First-principles data

## monoclinic AgAs₂ (space group P2₁/c, No. 14), (001) slab, 11.6 Å film
r2SCAN+D3(BJ) results
electron affinity χ: 4.8 eV

## monoclinic Hf₃PtSe₈ (space group C2/m, No. 12), freestanding sheet, 1 layer
r2SCAN+D3(BJ)-ATM results
E_vac − E_VBM: 5.7 eV

## Ti6C3S2 (space group C2/m)
DFT-HSE06 results
V/N: 13 Å^3/atom

## Ba2LaRuO6 (space group R-3), Lu substituting for Ba, 1 in 6
DFT-HSE06 results
remark: not the ground state; doubtful: it includes the strain energy of another functional's geometry
substitutional energy: -0.8 eV

## Hf2Zr6AsP7 (space group P4/mmm), far pair
DFT-PBEsol results
N(E) within ~0.4 eV of E_F: 0.439 states/eV per atom
energy of the pair relative to the two isolated defects: 0.080 eV

## trigonal Fe₂Co₃Pd₃ (space group P3m1, No. 156)
DFT-PBEsol results
net spin moment: 1.4 μB/atom

## tetragonal GeSi₂ (space group I4₁/amd, No. 141)
r2SCAN+rVV10 results
calculated maximum bandgap in the neighbourhood of the Fermi energy: 0.623 eV
calculated gap between the highest occupied and lowest unoccupied levels: 0.623 eV

## hexagonal Ta₅MoN₆ (space group P6̄, No. 174), Mo_Ta⁰ center (site 3 of 4), 36-atom cell
HISS results
N(E) within ~0.4 eV of E_F: 0.232 states/eV per atom

## tetragonal CuHg₂GaSe₄ (space group I4̄2m, No. 121), Cu_Ga⁰ center, 32-atom cell, from the pure elements
DFT-r2SCAN results
defect formation energy: 1.6 eV

## Ca2PtNiN (space group P4/mmm), Sn substituting for Pt, 1 in 6
DFT-PBEsol results
N(E) within ~0.4 eV of E_F: 0.476 states/eV per atom

## cubic ZrTiMoPd (space group F4̄3m, No. 216), V_Ti⁰ center, 32-atom cell, from the pure elements
DFT-PBEsol results
defect formation energy: 3.7 eV

## trigonal Zr₆CoSi₂ (space group P31m, No. 157), Oᵢ⁰ center, 27-atom cell, from the pure elements
DFT-r2SCAN results
defect formation energy: -4.2 eV

## monoclinic Ag₁₀Cu₃Au (space group Pm, No. 6)
PET-OMat-S (machine-learned potential) results
Hill-averaged shear modulus G_H: 24.19 GPa
VRH Young's modulus: 66.96 GPa
ω_max(Γ) of the simulation cell: 204.5 cm^-1
enthalpy of mixing ΔH_mix from the R3̄m end members Ag₅Cu₂ and Ag₅Au₂: -12.95 meV per atom
VRH Poisson's ratio: 0.384
longitudinal sound velocity v_l (polycrystalline): 3.503 km s⁻¹

## orthorhombic YMoN₃ (space group Cmcm, No. 63), S_N center (3-fold site), 16.7% S
DFT-r2SCAN results
cell parameter a: 3.399 Å
lattice parameter b: 15.65 Å
lattice parameter c: 5.962 Å
⟨d⟩ from the doped site to its 2 NNs: 2.379 Å
volume change per atom: 17.15 %

## LaPt2Ag3 (space group P6/mmm), neutral La vacancy, 36-atom cell, from the pure elements
vdW-DF-C09 results
remark: doubtful: it includes the strain energy of another functional's geometry
defect formation energy: 5.8 eV

## tetragonal CaTaNO₂ (space group I4/mcm, No. 140), V_N⁰ center, 40-atom cell
DFT-HSE06 results
calculated maximum bandgap in the neighbourhood of the Fermi energy: 1.987 eV
calculated gap between the highest occupied and lowest unoccupied levels: 0.000 eV
measured: undoped CaTaNO2 (perovskite, Pnma): band gap = 2.4 eV

## tetragonal NbSn₂ (space group I4/mcm, No. 140), (101) slab, 10.8 Å film
optPBE-vdW results
N(E) within ~0.2 eV of E_F: 0.691 states/eV per atom

## tetragonal Y₃Sc₄InN₈ (space group P4̄m2, No. 115)
OFR2 results
calculated maximum bandgap in the neighbourhood of the Fermi energy: 0.467 eV
calculated gap between the highest occupied and lowest unoccupied levels: 0.467 eV

## orthorhombic URuB₄ (space group Cmmm, No. 65)
r2SCAN+SOC results
N(E) within ~0.4 eV of E_F: 0.805 states/eV per atom

## tetragonal Ag₉Cu (space group P4/mmm, No. 123)
DFT-PBEsol results
softest optical mode frequency at q = 0 (negative if unstable): 38.31 cm^-1

## triclinic Zn₃CdAs₄O₁₄ (space group P1, No. 1)
MACE-MPA-0 (machine-learned potential) results
V/N: 13 Å^3/atom

## orthorhombic ScNiSi₃ (space group Cmmm, No. 65), (100) slab, 7.6 Å film
vdW-DF-cx results
remark: doubtful: it includes the strain energy of another functional's geometry
γ_surf: 1.8 J/m²

## tetragonal Rh₃Al (space group P4/mbm, No. 127)
HISS results
N(E) within ~0.4 eV of E_F: 0.458 states/eV per atom

## Sr2Bi2O4BrCl (space group Pm)
DFT-HSE06 results
average distance between Bi and its 4 nearest neighbours: 2.208 Å

## monoclinic Cd₂Mg₃HgZn₂S₈ (space group C2, No. 5)
PET-OMAD-S (machine-learned potential) results
Hill-averaged shear modulus G_H: 19.92 GPa
VRH Young's modulus: 53.95 GPa
ω_max(Γ) of the simulation cell: 358.0 cm^-1
enthalpy of mixing ΔH_mix from the C2 end members CdHg₂ZnS₄ and CdMg₂ZnS₄: -0.214 meV per atom
VRH Poisson's ratio: 0.354
longitudinal sound velocity v_l (polycrystalline): 4.646 km s⁻¹

## monoclinic ZrNi₂Al₅ (space group C2/m, No. 12), Sc_Zr center, 1 in 4
DFT-HSE06 results
N(E) within ~0.4 eV of E_F: 0.223 states/eV per atom

## monoclinic HgZnSSe (space group Cm, No. 8), Te_S center (next to 1 Hg and 3 Zn), 1 in 9
TM results
remark: doubtful: it includes the strain energy of another functional's geometry
substitutional energy: 0.4 eV

## tetragonal Cu₂CoBr₄ (space group I4̄2m, No. 121), (101) slab, 4.9 Å film
GW (G0W0@r2SCAN) results
calculated energy gap: 3.6 eV

## ErAu2Sn (space group I4/mmm)
HSE12s results
net spin moment: 0.8 μB/atom

## monoclinic Zr₂TiMoSe₈ (space group C2/m, No. 12)
OFR2 results
N(E) within ~0.4 eV of E_F: 0.510 states/eV per atom

## NiGe4 (space group P4/nbm), (001) surface, 10.4 Å film
DFT-HSE06 results
calculated energy gap: 0.0 eV

## tetragonal SrPd₄Si₄ (space group I4/m, No. 87)
mBEEF results
calculated energy gap: 0.0 eV